{"compound": "gaseous AlCpCl2", "system": "name: dichloro(cyclopentadienyl)aluminium", "method": "ωB97M-V//ωB97X-D3(BJ)", "C 2p share of the orbital emptied by vertical ionization [%]": 77, "Cl 3p share of the orbital emptied by vertical ionization [%]": 20, "root-mean-square radius of the orbital emptied by vertical ionization [Å]": 2.1}
{"compound": "W", "space_group": "#229", "system": "freestanding nanowire (growth direction [110], diameter 1.04 nm), 24 atoms/cell", "method": "DFT (r2SCAN)", "remark": "this method missed its lab check on elements' work functions; magnetic here, unlike the bulk, perhaps spuriously", "work function [eV]": 4.34}
{"compound": "clean α-Al₂O₃(0001) surface", "system": "surface Al atom (bonded to 5 O; 0.6 Å below the adsorbate-free surface's top heavy atom) beside reacted Ta(NMe2)5 (split into C8H24N4Ta (on Al and O) and C2H6N (on Al)), adsorbate coverage of 0.73 per nm²", "method": "PBEsol ΔSCF on r2SCAN+rVV10 geometries", "remark": "its lab check passed, but had no case like this; its calibration, in a metal, may not carry over; other products may be lower", "core-level Al 2p3/2 binding energy (from the vacuum level of the adsorbate-free surface, calibrated to one measured line) [eV]": 78.01}
{"compound": "perovskite-phase SrTiO₃ with 2 aluminum substituted for titanium and 1 oxygen vacancy for every 4 formula units", "system": "zero-stress geometry in P4/mmm, lowest-energy atomic arrangement found, axes chosen so that apc ≤ bpc ≤ cpc", "method": "DFT (LDA)", "remark": "the same calculation in PBEsol on the r2SCAN+rVV10 structure missed its lab check", "optical permittivity along a": 4.74, "optical permittivity along b": 4.74, "optical permittivity along c": 5.02}